First-principles data

[HSE06] ordered Ga₀.₅Al₀.₅Sb (P4̄m2, No. 115), Al-site Mo (Mo_Al), alloy with ordered site occupancies: distance from the Mo atom to its nearest neighbour, Sb (charge 0) = 2.69 Å, displacement of the Mo atom from the lattice site (charge 0) = 0.12 Å, distance from the Mo atom to its nearest neighbour, Sb (charge -1) = 2.71 Å, displacement of the Mo atom from the lattice site (charge -1) = 0.08 Å